When Cs2CuAlCl6 (C2/c) is calculated with DFT-r2SCAN, the hole self-trapping energy is 1.16 eV and the depth of the self-trapped hole's level is 2.23 eV. When Al5H6C3(PO4)5 (P21) is calculated with DFT-r2SCAN, the hole self-trapping energy is 0.71 eV and the depth of the self-trapped hole's level is 2.18 eV. We ran DFT-r2SCAN on Mg3Mo2O9 (Pnma) and found that its hole self-trapping energy is 1.07 eV and its depth of the self-trapped hole's level is 2.22 eV. When TlDy15O23(O2) (P1) is calculated with DFT-r2SCAN, the hole self-trapping energy is 1.16 eV. When Na2MgCl4 (Pbam) is calculated with r2SCAN+rVV10, the hole self-trapping energy is 0.90 eV and the depth of the self-trapped hole's level is 2.77 eV. We ran DFT-r2SCAN on KTaSi2O7 (P4bm) and found that its hole self-trapping energy is 1.37 eV and its depth of the self-trapped hole's level is 3.15 eV. When Cu(N2)(AsF6) (P212121) is calculated with r2SCAN+rVV10, the hole self-trapping energy is 1.36 eV and the depth of the self-trapped hole's level is 2.75 eV. When Ga2Ti2O7 (C2/c) is calculated with DFT-r2SCAN, the hole self-trapping energy is 0.72 eV and the depth of the self-trapped hole's level is 2.16 eV. We ran DFT-r2SCAN on K2C2O4·H2O (C2/c) and found that its hole self-trapping energy is 1.34 eV and its depth of the self-trapped hole's level is 3.36 eV. We ran DFT-r2SCAN on CaAlBO4 (I-4) and found that its hole self-trapping energy is 1.41 eV, its depth of the self-trapped hole's level is 3.12 eV and its depth of the level of a hole self-trapped on O is 3.12 eV. We ran r2SCAN+rVV10 on Li2MgBr4 (Cmmm) and found that its hole self-trapping energy is 0.61 eV and its depth of the self-trapped hole's level is 1.91 eV. When HfGeO4 (I41/a) is calculated with DFT-r2SCAN, the hole self-trapping energy is 0.50 eV and the depth of the self-trapped hole's level is 1.61 eV. When RbOH (Cmc21) is calculated with DFT-r2SCAN, the hole self-trapping energy is 1.12 eV and the depth of the self-trapped hole's level is 3.17 eV. When Te24O49 (P1) is calculated with r2SCAN+rVV10, the hole self-trapping energy is 1.30 eV and the depth of the self-trapped hole's level is 2.40 eV. We ran DFT-r2SCAN on Na4Al3HSi3O12 (P-43n) and found that its hole self-trapping energy is 1.23 eV and its depth of the self-trapped hole's level is 2.46 eV. When BiBO3 (P21/c) is calculated with DFT-r2SCAN, the hole self-trapping energy is 0.06 eV and the depth of the self-trapped hole's level is 0.73 eV.